Computed values

| Formula | Case | Functional | Remark | Result |
|---|---|---|---|---|
| CH3Cl* → CH3* + Cl* on Rh(100) | - | r²SCAN+rVV10//rev-vdW-DF2 | not checked against measurements | reaction energy (each species adsorbed separately) -1.79 eV |
| the reaction HCOOH* → CHOH* + O* on Ru(10-15) precovered with 1.2 chd per nm² | 1.69 nm² cell, chd: 1,3-cyclohexadiene | rev-vdW-DF2 | not checked against measurements | reaction energy (each species adsorbed separately) -0.88 eV |
| surface reaction CH3NH2_ads → CH2NH2_ads + H_ads on tetragonal MoSi2(110) terminated by both Mo and Si atoms | - | r²SCAN+rVV10//rev-vdW-DF2 | not checked against measurements | reaction energy (each species adsorbed separately) 0.61 eV |
| conversion of adsorbed MoO2I2 and adsorbed hydrogen into adsorbed MoO2I and adsorbed HI on Mo(111) | - | RPBE//rev-vdW-DF2 | this method puts whole depositions too far uphill; a bond is so stretched that an adsorbate may be little more than its pieces; a pose with a barely broken bond is lower | reaction energy (each species adsorbed separately) 2.22 eV |
| β-Si3N4(0001) with 6.0 NH2 and 6.0 NH per nm² | etch step (*N)TiF3 + HCl(g) → *NH + TiClF3(g) (HCl breaking the last Ti-N back bond; once the site has reacted with 2 HF; Ti in place of the reacting Si atom; the site also has a dative bond to *NH; the site also has a dative bond to *NH2), 1.50 nm² cell | RPBE//r²SCAN+rVV10 | not checked against measurements; the reference surface relaxed to a lower form | reaction energy (from the separated reactants to the separated products) -1.70 eV; reaction energy (from the separated reactants to the adsorbed products, before desorption) 0.00 eV; desorption energy of the gaseous product -1.70 eV |
| Ge(100)(2×1) with two H atoms per dimer (one on each Ge) | etch step (*Ge)Ge(OH)3 + H2O(g) + NH3(g) → *GeH + Ge(OH)4(g) + NH3(g) (H2O breaking the last Ge-Ge back bond, with NH3 as the proton's relay; once the site has reacted with 2 H2O), 1.28 nm² cell | rev-vdW-DF2//r²SCAN+rVV10 | not checked against measurements; may include the relief of strain in an etched pit | reaction energy (from the separated reactants to the separated products) 0.36 eV; reaction energy (from the separated reactants to the adsorbed products, before desorption) -0.22 eV; desorption energy of both gaseous products 0.58 eV |
| elementary step SiHOC(CF3)(CHC(CF3)(O))* → SiH* + hfac* over Ir(100) | hfac: hexafluoroacetylacetonate | RPBE//rev-vdW-DF2 | not checked against measurements | reaction energy (each species adsorbed separately) -0.76 eV |
| SiH4* + F* → SiH3* + HF* on Si-terminated Mo5Si3(110) | - | RPBE//rev-vdW-DF2 | not checked against measurements | reaction energy (each species adsorbed separately) 0.59 eV |
| CH2C(CH2)NCHCHN* dissociation to CH2C(CH2)N* + CHCHN* on NiAl(100)-Al | - | r²SCAN+rVV10//rev-vdW-DF2 | not checked against measurements | reaction energy (each species adsorbed separately) -1.66 eV |
| (100) facet of LiF | ligand transfer F* + HCOOH → HCOO* + HF, which hands HCOO to a top Li atom (originally bonded to 5 F), 1.18 nm² cell | RPBE//r²SCAN+rVV10 | not checked against measurements; the ligand ends on another atom | reaction energy (from the separated reactants to the separated products) 0.84 eV |
| SrTiO3 (amorphous) | reaction Ti-O + H2 → Ti-H + H-O of one molecule with one Ti-O bond, at one 1.98 Å bond picked for a low transition state, with the attacked Ti bonded to 5 O, and the leaving O to 3 Ti and 1 Sr at angles of 96°, 107° and 156° to the bond | r²SCAN on r²SCAN+rVV10 geometries | the same calculation in r2SCAN+rVV10 missed its lab check on reaction energies; a learned potential made the glass; other bonds change too; the search is unsure in glasses with a metal; reducing the cations instead may be far more favourable; the attacked bond doesn't fully break | reaction energy (from the free gas and the empty glass, negative if favourable) 0.35 eV |
| reaction Ti(NH3)CpCl* → TiCpCl* + NH3* on N/Ti-terminated TiN(100) | - | optB88-vdW//rev-vdW-DF2 | this method puts whole depositions too far uphill | reaction energy (each species adsorbed separately) -0.24 eV |
| Al(CH3)2Cl2* dissociation to Al(CH3)Cl2* + CH3* on Ni2Al3(10-11)-Al | - | RPBE//rev-vdW-DF2 | this method puts whole depositions too far uphill | reaction energy (each species adsorbed separately) -0.71 eV |
| surface dissociation step AlCl3F* + * → AlCl3* + F* on Al/Ru-terminated RuAl(110) | - | optB88-vdW//rev-vdW-DF2 | this method puts whole depositions too far uphill | reaction energy (each species adsorbed separately) 0.32 eV |
| reaction of adsorbed H2 with adsorbed Cl to give adsorbed HCl and adsorbed H on the (0001) surface of Ti5Si3 terminated by both Si and Ti | - | RPBE//rev-vdW-DF2 | not checked against measurements; the program warned about an electronic state | reaction energy (each species adsorbed separately) 1.17 eV |
| α-cristobalite SiO2(101) surface with a single-silanol density of 4.9 nm⁻² | reaction O-GaMe2* + O3 → O-GaMe(OOOMe)* (oxidant's insertion; following O-H* + GaMe3 → O-GaMe2* + CH4; the grafted Ga is bonded to one O and one OH of the surface), 1.63 nm² cell | RPBE//r²SCAN+rVV10 | not checked against measurements | reaction energy (from the separated reactants to the product) -2.27 eV; reaction energy (from the separated reactants to the product, at the best site found) -2.17 eV |
| amorphous As2Se3 | reaction As-As + HCl → As-Cl + H-As of one molecule with one As-As bond, at one 2.52 Å bond picked as typical, with the attacked As bonded to 2 Se and 1 As, and the leaving As to 2 Se and 1 As at angles of 93° and 106° to the bond | r²SCAN on r²SCAN+rVV10 geometries | the same calculation in r2SCAN+rVV10 missed its lab check on reaction energies; a learned potential made the glass | reaction energy (from the free gas and the empty glass, negative if favourable) 0.38 eV |
| the reaction SiF4* → SiF3* + F* on Si-terminated tetragonal WSi2(112) precovered with 14.5 Si per nm² | 1.24 nm² cell | r²SCAN+rVV10//rev-vdW-DF2 | not checked against measurements; an adsorbed state may be short-lived; the surface itself rearranges; the search may have missed a lower arrangement of the layer | reaction energy (each species adsorbed separately) -1.05 eV |
| Pd(111) with 1.0 F per nm² on its terrace | etch step *PdF + *F → PdF2(g) (the Pd is an adatom, and takes F from the terrace), 1.05 nm² cell | RPBE//r²SCAN+rVV10 | not checked against measurements; its electronic state is in doubt; the open-shell product is less sure | reaction energy (to the separated products) 1.11 eV; desorption energy of the gaseous product 1.93 eV |
| GaP(110), otherwise clean | reaction CH3* → CH2* + H* (decomposition of an adsorbed fragment; the group's H moves to a surface P atom that is three or more bonds from its site, and its C atom bonds to a surface Ga atom that is two bonds from its site) at two bonded surface atoms (Ga-CH3 and P-H), 1.25 nm² cell | rev-vdW-DF2//r²SCAN+rVV10 | not checked against measurements | reaction energy 2.01 eV; reaction energy (to the product, at the best site found) 1.23 eV |
| Al(C2H5)3* + ZrF4* → Al(C2H5)3F* + ZrF3* over Al-terminated ZrAl3(110) in the D0_23 structure | - | RPBE//rev-vdW-DF2 | this method puts whole depositions too far uphill | reaction energy (each species adsorbed separately) 0.19 eV |
| Si3H8* → SiH3SiH2* + SiH3* on I-precovered, Si-terminated Mo3Si(110) (5.9 I/nm²) | 1.35 nm² cell | rev-vdW-DF2 | not checked against measurements; it may split as it lands; an adsorbed state may be short-lived | reaction energy (each species adsorbed separately) 0.48 eV |
| reaction Cu(hfac)(cod)* + H* → Cu(cod)* + Hhfac* on Al/Cu-terminated η2-CuAl(001) (axes b < c < a) | Hhfac: hexafluoroacetylacetone (enol), cod: 1,5-cyclooctadiene, hfac: hexafluoroacetylacetonate | optB88-vdW//rev-vdW-DF2 | this method puts whole depositions too far uphill; an adsorbed state has a lower form, perhaps behind a barrier | reaction energy (each species adsorbed separately) -0.18 eV |
| reaction Cu(cod)* → Cu(cyclo[CH2CH2CHCHCH2CHCHCH])* + H* on Al/Cu-terminated θ-CuAl2(101) | cod: 1,5-cyclooctadiene | rev-vdW-DF2 | this method puts whole depositions too far uphill | reaction energy (each species adsorbed separately) 0.07 eV |
| the reaction SiH3OCH3* → SiH2OCH3* + H* on Si-terminated ZrSi2(021) (axes c < a < b) | - | r²SCAN+rVV10//rev-vdW-DF2 | not checked against measurements | reaction energy (each species adsorbed separately) -1.13 eV |
| fluorosilicate glass (SiOF) with 7% F (modelled as Si36F8O68) | reaction Si-F + H2S → Si-SH + HF of one molecule with one Si-F bond, at one 1.58 Å bond picked as typical, with the attacked Si bonded to F at 1.58, O at 1.60, O at 1.60 and O at 1.62 Å, and the leaving F to 1 Si | PBE0-D3(BJ) on r²SCAN+rVV10 geometries | the same calculation in r2SCAN+rVV10 missed its lab check on reaction energies; the glass is a bond-switching model | reaction energy (from the free gas and the empty glass, with the by-product removed to the gas, negative if favourable) 0.82 eV |
| hydroxylated β-Ga2O3(010), with 5.8 terminal OH and 5.8 bridging OH per nm² | reaction O-GaEt2* + O3 → O-GaEt(OOOEt)* (oxidant's insertion; following O-H* + GaEt3 → O-GaEt2* + C2H6; the grafted Ga is bonded to one O and one OH of the surface), 1.37 nm² cell | r²SCAN+rVV10 | not checked against measurements | reaction energy (from the separated reactants to the product) -3.88 eV |
| elementary reaction cyclo[CH(SiI3)CHCHCHCH]_ads → cyclo[CH(SiI2)CHCHCHCH]_ads + I_ads over Ni/Si-terminated NiSi(010) (axis setting b < a < c) | - | optB88-vdW//rev-vdW-DF2 | not checked against measurements; a bond is so stretched that an adsorbate may be little more than its pieces | reaction energy (each species adsorbed separately) -1.48 eV |
| reaction CH3C(CH2)CH2* → tmm* + H* on Hf/N-terminated HfN(100) | tmm: trimethylenemethane | RPBE//rev-vdW-DF2 | not checked against measurements | reaction energy (each species adsorbed separately) -0.13 eV |
| surface dissociation step SiH3I* + * → SiH2I* + H* on Co/Si-terminated CoSi2(110) | - | r²SCAN+rVV10//rev-vdW-DF2 | not checked against measurements | reaction energy (each species adsorbed separately) -0.12 eV |
| bare Cu(111) | reaction Me* → CH2* + H* (ligand's decomposition on a metal; following CH4 → Me* + H), 0.88 nm² cell | r²SCAN+rVV10 | not checked against measurements | reaction energy 0.80 eV; reaction energy (to the product, at the best site found) 0.73 eV |
| Si3H8* scission to SiH3SiHSiH3* + H* on Si-terminated PtSi (011) (axis convention b < a < c) precovered by 6.3 Cl nm⁻² | 1.58 nm² cell | r²SCAN+rVV10//rev-vdW-DF2 | not checked against measurements; the surface itself rearranges | reaction energy (each species adsorbed separately) 0.10 eV |